Relaxed structures from a DFT study of a Ge dangling bond (backed by two O and one Ge) near the interface of GeO2 on Ge(001) (model 2)

They can include metastable forms and reference structures, such as a clean host or a free molecule. Learned potentials proposed many of the starting structures, and made any amorphous part.

A reaction's end (Ge124H6O64), relaxed in r2SCAN:
194
Lattice="11.3532 0 0 0 11.3532 0 -0.3471 0.6245 28.2975" pbc="T T T"
O 11.111 2.513 0.062
Ge 4.568 4.319 0.099
O 6.191 8.169 0.103
Ge 7.636 1.669 0.173
O 0.676 8.405 0.171
O 3.952 9.765 0.33
O 9.862 10.17 0.871
O 9.538 4.499 1.021
Ge 5.198 8.957 1.328
Ge 2.901 5.7 1.415
Ge 5.858 2.827 1.544
Ge 11.07 9.019 1.536
Ge 8.395 5.716 1.638
Ge 8.706 11.342 1.618
Ge 2.241 0.753 1.748
Ge 0.373 2.441 1.736
Ge 1.366 4.41 2.836
Ge 4.119 7.278 2.84
Ge 9.808 7.313 2.841
Ge 6.904 10.147 2.8
Ge 4.188 1.64 2.95
Ge 1.288 10.225 3.002
Ge 9.918 1.504 3.11
Ge 6.967 4.383 3.07
Ge 11.255 5.856 4.233
Ge 5.573 0.174 4.336
Ge 2.715 8.692 4.296
Ge 8.318 8.682 4.257
Ge 8.454 2.991 4.411
Ge 2.799 3.105 4.365
Ge 5.543 5.906 4.354
Ge 11.259 0.131 4.563
Ge 1.287 7.271 5.721
Ge 4.159 10.092 5.745
Ge 1.386 1.636 5.797
Ge 6.984 1.588 5.786
Ge 9.887 4.448 5.752
Ge 4.147 4.502 5.816
Ge 6.998 7.282 5.768
Ge 9.738 10.053 5.79
Ge 2.768 0.183 7.182
Ge 8.386 0.162 7.208
Ge -0.058 3.039 7.197
Ge 5.576 3.044 7.184
Ge 2.703 5.893 7.202
Ge 8.436 5.852 7.159
Ge 5.575 8.694 7.186
Ge 11.201 8.654 7.171
Ge 4.162 1.614 8.61
Ge 9.843 1.598 8.588
Ge 1.319 4.452 8.646
Ge 7.007 4.452 8.594
Ge 9.827 7.241 8.627
Ge 4.153 7.284 8.612
Ge 1.292 10.12 8.552
Ge 6.977 10.117 8.632
Ge 8.425 3.028 9.993
Ge 5.574 5.85 10.033
Ge 2.715 8.722 9.971
Ge 8.393 8.665 10.022
Ge -0.09 11.536 10.021
Ge 5.577 11.569 10.025
Ge 2.745 3.024 10.052
Ge -0.109 5.846 10.063
Ge 6.991 1.657 11.43
Ge 1.344 7.297 11.414
Ge 4.128 10.141 11.382
Ge 9.833 10.08 11.409
Ge 1.321 1.606 11.478
Ge 4.172 4.433 11.492
Ge 9.812 4.414 11.463
Ge 6.967 7.276 11.477
Ge -0.083 8.67 12.835
Ge 5.49 8.725 12.822
Ge 8.374 11.51 12.751
Ge -0.111 3.026 12.9
Ge 5.602 3.039 12.947
Ge 8.388 5.827 12.883
Ge 2.759 5.91 12.859
Ge 2.788 11.54 12.861
Ge 9.767 1.512 14.189
Ge 1.383 10.067 14.221
Ge 6.916 10.168 14.178
Ge 4.219 1.543 14.349
Ge 1.329 4.523 14.268
Ge 9.899 7.199 14.251
Ge 4.12 7.344 14.348
Ge 6.991 4.478 14.425
Ge 8.26 8.573 15.394
Ge -0.04 11.514 15.508
Ge 8.391 2.901 15.646
Ge 2.796 3.097 15.565
Ge -0.105 5.849 15.814
Ge 5.847 6.298 15.778
Ge 2.677 8.703 15.818
Ge 5.624 11.449 15.844
O 7.112 7.467 16.166
H 3.639 3.955 16.518
Ge 1.207 1.78 16.791
O 8.825 9.424 16.825
Ge 10.108 3.986 16.959
Ge 7.051 1.596 17.194
Ge 10.384 10.111 17.25
Ge 1.051 7.478 17.293
Ge 4.042 10.122 17.284
O 5.222 6.202 17.449
O 0.052 2.916 17.548
O -0.005 8.773 17.902
O 5.908 2.72 18.035
Ge 2.592 0.559 18.379
O 9.209 4.249 18.46
O 4.558 8.923 18.523
O 9.989 11.255 18.523
O 1.679 6.648 18.739
Ge 5.284 7.347 18.79
Ge 8.35 0.449 18.923
O 7.327 10.357 18.972
O 3.337 2.009 19.133
Ge 4.999 2.385 19.494
O 1.571 11.033 19.515
O 6.794 7.709 19.617
O 4.39 6.391 19.971
Ge 9.851 4.255 20.079
O 5.634 0.891 20.157
O 10.772 5.74 20.25
H 8.491 1.157 20.266
Ge 1.168 5.912 20.25
Ge 7.282 9.244 20.298
O 10.838 2.865 20.492
O 1.873 4.3 20.489
O 5.179 3.632 20.683
O 8.414 4.034 21.03
O 8.852 9.037 21.009
Ge 5.024 5.293 21.173
Ge 1.073 11.278 21.167
Ge 0.967 3.082 21.401
O 10.72 11.056 21.396
O 1.672 1.511 21.629
O 1.564 6.899 21.638
O 6.332 9.969 21.604
Ge 5.708 11.587 21.77
O 6.512 5.862 21.879
O 1.8 9.962 22.032
O 3.986 8.29 22.336
Ge 9.734 9.905 22.255
Ge 7.864 4.91 22.426
O 3.853 5.371 22.465
H 9.542 1.985 22.635
O 4.18 11.321 22.56
O 6.503 1.461 22.7
Ge 2.977 6.863 22.663
Ge 3.328 9.837 22.831
O 9.229 5.874 22.919
O 0.629 3.727 22.99
O 10.415 8.569 23.14
H 9.672 2.304 23.291
O 8.731 10.882 23.308
O 7.403 3.911 23.769
Ge 9.367 7.348 23.834
O 7.717 7.948 23.993
Ge 6.712 2.37 24.169
O 0.587 11.062 24.204
O 2.622 6.96 24.377
H 1.292 10.411 24.368
O 2.996 9.751 24.569
Ge 0.949 3.301 24.651
O 2.573 2.667 24.774
Ge 8.453 11.214 25
O 7.843 1.495 25.168
O 5.339 2.789 25.15
O 10.255 7.071 25.293
O -0.131 2.14 25.396
O 5.115 8.117 25.35
Ge 3.364 8.211 25.364
Ge 6.825 8.483 25.406
O 0.741 4.812 25.469
O 7.142 10.2 25.593
Ge 0.107 11.782 25.713
Ge 3.821 2.722 25.984
O 9.848 11.149 26.062
Ge 10.783 5.691 26.196
O 9.374 4.697 26.52
O 7.532 7.545 26.7
O 2.533 8.155 26.883
O 3.859 1.284 26.992
O 3.502 4.119 26.996
O 1.27 11.365 26.958
H 6.62 1.799 27.204
O 5.337 6.09 27.642
O 0.134 6.384 27.628
Ge 2.666 11.777 27.977
Ge 9.163 3.864 28.055
Ge 6.602 7.217 28.149
Ge 1.317 7.615 28.063

A reaction's end (Ge124H6O64), relaxed in r2SCAN:
194
Lattice="11.3532 0 0 0 11.3532 0 -0.3471 0.6245 28.2975" pbc="T T T"
O 11.107 2.512 0.051
Ge 4.569 4.315 0.082
O 6.218 8.174 0.109
Ge 7.63 1.667 0.166
O 0.679 8.414 0.18
O 3.982 9.781 0.302
O 9.854 10.168 0.867
O 9.536 4.486 1.029
Ge 5.202 8.958 1.318
Ge 2.892 5.682 1.411
Ge 5.853 2.825 1.536
Ge 11.062 9.021 1.538
Ge 8.395 5.709 1.638
Ge 8.697 11.34 1.613
Ge 2.244 0.748 1.728
Ge 0.37 2.433 1.725
Ge 1.36 4.398 2.834
Ge 4.114 7.273 2.825
Ge 9.804 7.309 2.838
Ge 6.899 10.143 2.798
Ge 4.183 1.636 2.941
Ge 1.286 10.227 2.995
Ge 9.913 1.501 3.102
Ge 6.961 4.379 3.066
Ge 11.251 5.85 4.226
Ge 5.566 0.17 4.33
Ge 5.535 5.903 4.346
Ge 2.71 8.686 4.286
Ge 8.313 8.677 4.252
Ge 8.449 2.986 4.407
Ge 2.794 3.096 4.361
Ge 11.255 0.129 4.557
Ge 9.883 4.445 5.746
Ge 1.282 7.264 5.713
Ge 4.153 10.086 5.738
Ge 1.381 1.632 5.794
Ge 6.977 1.58 5.78
Ge 4.141 4.495 5.809
Ge 6.992 7.276 5.763
Ge 9.733 10.046 5.783
Ge 2.761 0.176 7.176
Ge -0.064 3.035 7.193
Ge 5.568 3.035 7.179
Ge 8.431 5.847 7.153
Ge 2.695 5.884 7.196
Ge 11.193 8.646 7.163
Ge 5.568 8.688 7.18
Ge 8.377 11.505 7.203
Ge 1.282 10.113 8.541
Ge 4.154 1.606 8.608
Ge 9.835 1.591 8.576
Ge 1.313 4.447 8.646
Ge 7.004 4.442 8.583
Ge 9.819 7.237 8.627
Ge 4.147 7.275 8.602
Ge 6.968 10.107 8.632
Ge 8.417 3.016 9.985
Ge 5.573 5.839 10.017
Ge 2.705 8.713 9.955
Ge 8.384 8.658 10.028
Ge -0.103 11.529 10.007
Ge 5.567 11.559 10.026
Ge 2.738 3.015 10.053
Ge -0.119 5.837 10.064
Ge 6.987 1.646 11.428
Ge 1.338 7.296 11.405
Ge 4.11 10.126 11.375
Ge 9.822 10.088 11.409
Ge 1.301 1.594 11.469
Ge 4.181 4.422 11.481
Ge 9.8 4.397 11.459
Ge 6.956 7.255 11.476
Ge 2.77 5.909 12.831
Ge -0.092 8.676 12.823
Ge 5.473 8.706 12.811
Ge 2.761 11.523 12.849
Ge 8.366 11.513 12.768
Ge -0.129 3.007 12.901
Ge 5.604 3.025 12.949
Ge 8.37 5.797 12.885
Ge 9.744 1.518 14.23
Ge 1.347 4.513 14.217
Ge 9.887 7.195 14.214
Ge 1.36 10.066 14.234
Ge 6.895 10.148 14.166
Ge 4.199 1.521 14.324
Ge 4.112 7.33 14.348
Ge 6.99 4.445 14.456
Ge 8.237 8.545 15.37
Ge 2.8 3.093 15.533
Ge -0.061 11.513 15.538
Ge 8.39 2.895 15.738
Ge -0.07 5.86 15.729
Ge 5.834 6.272 15.782
Ge 2.664 8.691 15.813
Ge 5.574 11.411 15.823
O 7.101 7.441 16.162
H 3.649 3.943 16.486
Ge 1.208 1.8 16.77
O 8.812 9.416 16.777
Ge 10.159 4.069 16.938
Ge 6.994 1.517 17.2
Ge 1.046 7.456 17.274
Ge 4.021 10.081 17.31
Ge 10.361 10.079 17.266
O 0.09 2.976 17.533
O 5.216 6.152 17.455
O -0.028 8.73 17.89
O 5.919 2.673 18.091
Ge 2.57 0.56 18.366
O 9.447 4.704 18.422
O 4.498 8.844 18.534
O 9.874 11.127 18.583
O 1.681 6.626 18.717
H 9.719 2.114 18.849
H 9.047 2.421 18.754
Ge 5.238 7.277 18.812
O 7.175 10.158 18.9
Ge 8.194 11.608 18.916
O 3.304 2.028 19.1
Ge 4.963 2.343 19.52
O 1.494 11.093 19.494
O 6.722 7.598 19.708
O 4.337 6.304 19.981
Ge 9.924 4.437 20.079
O 5.499 0.805 20.173
H 8.247 0.833 20.327
Ge 1.243 5.979 20.292
Ge 7.216 9.16 20.317
O 10.869 3.004 20.479
O 1.935 4.36 20.547
O 10.856 5.865 20.465
O 5.159 3.568 20.733
O 8.428 4.143 20.919
O 8.826 9.073 20.972
Ge 4.989 5.234 21.202
Ge 1.084 11.314 21.176
Ge 0.985 3.143 21.416
O 10.738 11.066 21.413
O 1.672 1.556 21.622
O 1.68 7.005 21.631
O 6.314 9.938 21.624
Ge 5.714 11.564 21.8
O 6.466 5.812 21.924
O 1.891 10.014 21.992
Ge 9.712 9.924 22.23
Ge 7.873 4.904 22.385
O 4.049 8.313 22.426
O 3.852 5.357 22.521
O 6.558 1.471 22.637
Ge 3.037 6.882 22.715
O 4.263 11.325 22.733
O 9.211 5.894 22.891
Ge 3.357 9.857 22.892
O 0.58 3.729 23.01
O 10.388 8.585 23.115
O 8.741 10.922 23.295
O 7.529 3.844 23.715
Ge 9.354 7.356 23.815
O 7.705 7.957 23.987
Ge 6.739 2.356 24.13
O 0.597 11.057 24.19
O 2.643 6.948 24.421
H 1.287 10.393 24.37
O 2.945 9.738 24.61
Ge 0.935 3.303 24.662
O 2.563 2.673 24.76
Ge 8.464 11.21 24.997
O 5.339 2.808 25.062
O 7.837 1.483 25.164
O 10.259 7.068 25.261
O -0.143 2.129 25.385
O 5.112 8.15 25.382
Ge 3.36 8.212 25.407
Ge 6.827 8.486 25.411
O 0.736 4.802 25.506
O 7.156 10.199 25.596
Ge 0.115 11.776 25.7
Ge 3.84 2.727 25.941
O 9.86 11.134 26.056
Ge 10.767 5.698 26.191
O 9.355 4.71 26.522
O 7.538 7.536 26.694
O 2.543 8.142 26.929
O 1.284 11.369 26.944
O 3.877 1.292 26.956
O 3.536 4.124 26.958
H 6.616 1.803 27.192
O 5.332 6.103 27.645
O 0.094 6.408 27.627
Ge 2.687 11.787 27.951
Ge 9.157 3.862 28.051
Ge 6.611 7.215 28.148
Ge 1.298 7.608 28.081

A reaction's end (Ge124H6O64), relaxed in r2SCAN:
194
Lattice="11.3532 0 0 0 11.3532 0 -0.3471 0.6245 28.2975" pbc="T T T"
O 11.114 2.514 0.062
Ge 4.57 4.32 0.1
O 6.194 8.171 0.103
Ge 7.638 1.669 0.173
O 0.679 8.405 0.172
O 3.955 9.765 0.33
O 9.864 10.171 0.872
O 9.541 4.5 1.021
Ge 5.2 8.957 1.329
Ge 2.903 5.7 1.416
Ge 5.86 2.827 1.544
Ge 11.073 9.019 1.536
Ge 8.397 5.717 1.639
Ge 8.708 11.343 1.619
Ge 2.243 0.754 1.749
Ge 0.376 2.441 1.737
Ge 1.369 4.411 2.837
Ge 4.122 7.278 2.84
Ge 9.81 7.313 2.841
Ge 6.906 10.148 2.801
Ge 4.191 1.641 2.95
Ge 1.29 10.226 3.003
Ge 9.92 1.504 3.111
Ge 6.969 4.383 3.071
Ge 11.257 5.857 4.233
Ge 5.575 0.175 4.337
Ge 2.718 8.693 4.296
Ge 8.32 8.683 4.257
Ge 8.457 2.992 4.411
Ge 2.802 3.105 4.366
Ge 5.545 5.907 4.354
Ge 11.262 0.131 4.563
Ge 1.289 7.271 5.721
Ge 4.162 10.092 5.746
Ge 1.389 1.636 5.798
Ge 6.986 1.588 5.786
Ge 9.889 4.448 5.753
Ge 4.15 4.502 5.816
Ge 7 7.282 5.769
Ge 9.741 10.053 5.791
Ge 2.771 0.183 7.182
Ge 8.389 0.162 7.209
Ge -0.056 3.039 7.197
Ge 5.578 3.044 7.185
Ge 2.705 5.893 7.203
Ge 8.438 5.852 7.159
Ge 5.577 8.694 7.187
Ge 11.203 8.654 7.171
Ge 4.165 1.614 8.61
Ge 9.846 1.598 8.588
Ge 1.322 4.452 8.646
Ge 7.009 4.453 8.595
Ge 9.829 7.242 8.628
Ge 4.156 7.285 8.612
Ge 1.294 10.12 8.553
Ge 6.98 10.117 8.633
Ge 8.428 3.028 9.993
Ge 5.577 5.85 10.034
Ge 2.718 8.722 9.972
Ge 8.395 8.665 10.022
Ge -0.088 11.536 10.022
Ge 5.58 11.569 10.026
Ge 2.748 3.024 10.052
Ge -0.107 5.846 10.063
Ge 6.994 1.657 11.43
Ge 1.347 7.296 11.414
Ge 4.131 10.141 11.383
Ge 9.836 10.08 11.41
Ge 1.323 1.607 11.479
Ge 4.174 4.433 11.492
Ge 9.815 4.414 11.463
Ge 6.97 7.276 11.478
Ge -0.08 8.67 12.836
Ge 5.493 8.725 12.823
Ge 8.376 11.51 12.752
Ge -0.109 3.026 12.901
Ge 5.605 3.038 12.947
Ge 8.391 5.827 12.883
Ge 2.761 5.91 12.86
Ge 2.791 11.54 12.862
Ge 9.77 1.513 14.19
Ge 1.386 10.067 14.222
Ge 6.919 10.168 14.179
Ge 4.222 1.543 14.35
Ge 1.332 4.523 14.269
Ge 9.902 7.199 14.251
Ge 4.122 7.344 14.348
Ge 6.994 4.479 14.426
Ge 8.263 8.573 15.395
Ge -0.038 11.514 15.508
Ge 8.394 2.902 15.646
Ge 2.799 3.096 15.566
Ge -0.102 5.849 15.815
Ge 5.849 6.298 15.778
Ge 2.68 8.703 15.818
Ge 5.627 11.449 15.844
O 7.114 7.467 16.166
H 3.641 3.954 16.519
Ge 1.209 1.779 16.791
O 8.828 9.421 16.827
Ge 10.111 3.986 16.959
Ge 7.054 1.597 17.194
Ge 1.055 7.478 17.293
Ge 4.045 10.122 17.285
Ge 10.387 10.11 17.251
O 5.225 6.201 17.45
O 0.054 2.915 17.548
O 0 8.773 17.903
O 5.911 2.72 18.036
Ge 2.594 0.559 18.378
O 9.213 4.249 18.461
O 4.559 8.922 18.523
O 9.991 11.254 18.524
O 1.683 6.648 18.739
Ge 5.287 7.347 18.79
Ge 8.352 0.448 18.922
O 7.327 10.357 18.97
O 3.339 2.01 19.131
Ge 5 2.385 19.494
O 1.573 11.033 19.515
O 6.797 7.709 19.617
O 4.393 6.391 19.972
Ge 9.856 4.254 20.079
O 5.632 0.89 20.158
H 8.492 1.154 20.267
O 10.776 5.739 20.251
Ge 1.172 5.912 20.251
Ge 7.284 9.245 20.297
O 10.844 2.863 20.491
O 1.879 4.3 20.489
O 5.182 3.631 20.684
O 8.42 4.03 21.033
O 8.855 9.039 21.007
Ge 5.028 5.292 21.173
Ge 1.077 11.278 21.167
Ge 0.973 3.082 21.401
O 10.723 11.056 21.398
O 1.677 1.51 21.63
O 1.569 6.898 21.639
O 6.334 9.968 21.604
Ge 5.71 11.586 21.771
O 6.517 5.861 21.877
O 1.804 9.961 22.031
O 3.989 8.289 22.338
Ge 9.736 9.905 22.254
Ge 7.868 4.909 22.426
O 3.858 5.37 22.466
H 9.551 1.984 22.634
O 4.184 11.32 22.564
O 6.505 1.461 22.7
Ge 2.981 6.861 22.665
Ge 3.33 9.836 22.832
O 9.232 5.874 22.919
O 0.633 3.727 22.989
O 10.417 8.568 23.139
H 9.671 2.302 23.293
O 8.734 10.882 23.308
O 7.406 3.91 23.769
Ge 9.369 7.348 23.834
O 7.72 7.948 23.993
Ge 6.714 2.37 24.169
O 0.591 11.063 24.204
O 2.626 6.958 24.378
H 1.298 10.413 24.37
O 2.996 9.749 24.57
Ge 0.952 3.303 24.651
O 2.576 2.668 24.775
Ge 8.456 11.214 25
O 7.845 1.495 25.169
O 5.342 2.789 25.151
O 10.257 7.072 25.293
O -0.128 2.141 25.397
O 5.117 8.118 25.35
Ge 3.366 8.21 25.365
Ge 6.828 8.483 25.406
O 0.743 4.814 25.468
O 7.145 10.2 25.593
Ge 0.11 11.783 25.713
Ge 3.824 2.723 25.985
O 9.851 11.15 26.062
Ge 10.785 5.692 26.196
O 9.377 4.697 26.52
O 7.534 7.545 26.7
O 2.536 8.154 26.884
O 3.862 1.284 26.994
O 3.505 4.12 26.996
O 1.273 11.366 26.958
H 6.623 1.801 27.203
O 5.338 6.092 27.643
O 0.135 6.385 27.628
Ge 2.668 11.777 27.978
Ge 9.165 3.864 28.055
Ge 6.605 7.218 28.15
Ge 1.319 7.615 28.064

A reaction's end (Ge124H6O64), relaxed in r2SCAN:
194
Lattice="11.3532 0 0 0 11.3532 0 -0.3471 0.6245 28.2975" pbc="T T T"
O 11.097 2.514 0.054
Ge 4.556 4.336 0.089
O 6.189 8.187 0.122
O 0.607 8.361 0.146
Ge 7.624 1.673 0.159
O 3.958 9.791 0.311
O 9.834 10.162 0.864
O 9.528 4.511 1.002
Ge 5.178 8.972 1.332
Ge 2.883 5.698 1.422
Ge 5.84 2.829 1.528
Ge 11.042 9.008 1.523
Ge 8.379 5.716 1.633
Ge 8.684 11.343 1.609
Ge 2.224 0.755 1.744
Ge 0.355 2.441 1.73
Ge 1.348 4.406 2.838
Ge 4.1 7.282 2.838
Ge 9.786 7.31 2.843
Ge 6.885 10.153 2.802
Ge 4.172 1.643 2.943
Ge 1.268 10.217 2.984
Ge 9.898 1.501 3.102
Ge 6.949 4.378 3.061
Ge 11.235 5.852 4.232
Ge 5.552 0.176 4.335
Ge 5.524 5.903 4.347
Ge 2.691 8.69 4.292
Ge 8.296 8.68 4.256
Ge 8.433 2.986 4.406
Ge 2.78 3.099 4.364
Ge 11.239 0.121 4.549
Ge 9.865 4.442 5.749
Ge 1.266 7.266 5.72
Ge 4.137 10.088 5.741
Ge 1.365 1.625 5.789
Ge 6.963 1.584 5.785
Ge 4.128 4.497 5.811
Ge 6.977 7.276 5.765
Ge 9.72 10.047 5.786
Ge 2.744 0.174 7.179
Ge -0.08 3.027 7.189
Ge 5.552 3.036 7.183
Ge 8.413 5.846 7.157
Ge 2.682 5.884 7.199
Ge 11.178 8.647 7.17
Ge 5.551 8.686 7.181
Ge 8.365 11.508 7.205
Ge 4.135 1.605 8.608
Ge 9.822 1.588 8.584
Ge 1.297 4.44 8.639
Ge 6.985 4.442 8.59
Ge 9.804 7.235 8.628
Ge 4.133 7.274 8.609
Ge 1.27 10.11 8.551
Ge 6.954 10.107 8.627
Ge 8.403 3.017 9.988
Ge 5.552 5.835 10.03
Ge 2.693 8.707 9.968
Ge 8.368 8.658 10.023
Ge -0.114 11.525 10.018
Ge 5.55 11.555 10.02
Ge 2.717 3.012 10.053
Ge 11.219 5.829 10.058
Ge 6.964 1.645 11.42
Ge 1.322 7.276 11.406
Ge 4.106 10.123 11.381
Ge 9.809 10.076 11.412
Ge 1.29 1.594 11.481
Ge 4.147 4.419 11.49
Ge 9.788 4.398 11.463
Ge 6.947 7.256 11.474
Ge -0.107 8.649 12.822
Ge 5.467 8.696 12.817
Ge 8.345 11.51 12.752
Ge -0.145 3.01 12.91
Ge 5.58 3.024 12.942
Ge 8.368 5.812 12.886
Ge 2.731 5.89 12.86
Ge 2.762 11.524 12.854
Ge 9.715 1.518 14.213
Ge 1.353 10.044 14.205
Ge 6.903 10.136 14.16
Ge 4.2 1.52 14.337
Ge 1.305 4.501 14.274
Ge 9.889 7.18 14.252
Ge 4.09 7.323 14.349
Ge 6.962 4.468 14.426
Ge 8.247 8.551 15.389
Ge -0.097 11.47 15.481
Ge 2.771 3.061 15.559
Ge 8.341 2.913 15.694
Ge -0.116 5.836 15.827
Ge 5.818 6.281 15.782
Ge 2.646 8.684 15.806
Ge 5.593 11.395 15.809
O 7.085 7.453 16.145
H 3.589 3.914 16.534
Ge 1.16 1.73 16.74
O 8.809 9.362 16.843
Ge 10.082 3.998 16.998
Ge 6.963 1.555 17.17
Ge 1.054 7.458 17.315
Ge 4.011 10.095 17.27
Ge 10.36 10.075 17.25
O 0.021 2.883 17.483
O 5.247 6.179 17.475
O 5.65 2.576 17.903
O -0.009 8.754 17.916
Ge 2.509 0.495 18.338
O 4.522 8.897 18.512
O 9.947 11.25 18.49
O 9.327 4.312 18.574
O 1.742 6.642 18.747
Ge 5.289 7.348 18.801
Ge 8.312 0.446 18.902
O 7.279 10.363 18.946
O 3.192 1.946 19.136
H 7.279 3.394 19.292
Ge 4.859 2.323 19.45
O 1.507 10.979 19.493
O 6.782 7.748 19.642
H 7.368 3.11 19.969
O 4.421 6.38 19.996
Ge 10.088 4.176 20.14
O 5.533 0.866 20.156
H 8.487 1.105 20.267
O -0.205 2.79 20.298
Ge 1.346 5.9 20.295
Ge 7.277 9.287 20.303
O 10.96 5.681 20.365
O 2.098 4.312 20.573
O 4.959 3.562 20.651
O 8.869 9.124 20.985
Ge 5.106 5.224 21.119
Ge 1.138 11.255 21.174
Ge 1.169 3.02 21.359
O 8.904 3.804 21.362
O 10.786 11.093 21.435
O 6.757 5.627 21.497
O 1.846 1.444 21.644
O 6.369 10.036 21.623
O 1.779 6.899 21.658
Ge 5.713 11.642 21.794
O 1.909 9.944 22.008
Ge 9.737 9.975 22.254
Ge 8.015 4.855 22.422
O 4.128 8.343 22.424
O 6.512 1.583 22.639
O 4.148 5.437 22.562
Ge 3.173 6.874 22.707
O 4.271 11.346 22.726
O 0.599 3.607 22.905
O 9.245 5.965 22.94
Ge 3.39 9.862 22.895
O 10.389 8.646 23.174
O 8.749 10.993 23.284
O 7.359 4.001 23.784
Ge 9.344 7.425 23.867
O 7.689 8.015 24.006
Ge 6.709 2.431 24.153
O 0.622 11.086 24.199
O 2.736 6.933 24.404
H 1.307 10.416 24.381
Ge 0.928 3.311 24.59
O 2.96 9.744 24.608
O 2.577 2.739 24.729
Ge 8.464 11.28 24.985
O 7.866 1.566 25.131
O 5.338 2.797 25.156
O 0.664 4.866 25.301
O 10.208 7.134 25.341
O -0.113 2.16 25.399
Ge 3.373 8.221 25.41
O 5.123 8.204 25.427
Ge 6.83 8.555 25.438
O 7.156 10.273 25.594
Ge 0.12 11.801 25.704
Ge 3.803 2.758 25.961
O 9.854 11.183 26.047
Ge 10.76 5.705 26.156
O 9.364 4.698 26.5
O 7.538 7.598 26.719
O 2.519 8.152 26.912
O 3.823 1.315 26.964
O 3.485 4.15 26.98
O 1.252 11.364 26.97
H 6.609 1.802 27.188
O 5.325 6.113 27.637
O 0.179 6.314 27.592
Ge 9.154 3.872 28.039
Ge 2.656 11.797 27.968
Ge 1.291 7.594 28.068
Ge 6.593 7.236 28.151
